First-principles data

## Li2TiN2 (P-3m1)
DFT (PBEsol) results
atomic volume: 8.7 Å³ per atom